Simulation summary

When ZrO2 (Pca21) is calculated with Boltzmann equation in r2SCAN, the relative coherence contribution to the lattice thermal conductivity at 600 K (BTE, r2SCAN) is 18.00 %, the ratio of κL in the most conductive direction to that in the least conductive at 600 K (Boltzmann transport, r²SCAN) is 1.22, the lowest principal lattice thermal conductivity at 600 K from the phonon Boltzmann equation with r2SCAN force constants is 4.11 W m-1 K-1, the r2SCAN BTE mode-averaged phonon linewidth normalized by frequency at 600 K is 4.20 % and the r²SCAN-calculated mean κph at 600 K is 4.51 W m-1 K-1.
We ran Boltzmann equation in r2SCAN on magnesium hafnate (MgHfO3) (R3c) and found that its relative coherence contribution to the lattice thermal conductivity at 600 K (BTE, r2SCAN) is 8.87 %, its ratio of κL in the most conductive direction to that in the least conductive at 600 K (Boltzmann transport, r²SCAN) is 1.16, its lowest principal lattice thermal conductivity at 600 K from the phonon Boltzmann equation with r2SCAN force constants is 5.16 W m-1 K-1, its r2SCAN BTE mode-averaged phonon linewidth normalized by frequency at 600 K is 3.22 % and its r²SCAN-calculated mean κph at 600 K is 5.43 W m-1 K-1.
We ran Boltzmann equation in r2SCAN on GaGeO3 (P-31m) and found that its relative coherence contribution to the lattice thermal conductivity at 600 K (BTE, r2SCAN) is 4.00 %, its ratio of κL in the most conductive direction to that in the least conductive at 600 K (Boltzmann transport, r²SCAN) is 1.50, its lowest principal lattice thermal conductivity at 600 K from the phonon Boltzmann equation with r2SCAN force constants is 8.73 W m-1 K-1, its r2SCAN BTE mode-averaged phonon linewidth normalized by frequency at 600 K is 3.00 % and its r²SCAN-calculated mean κph at 600 K is 11.64 W m-1 K-1.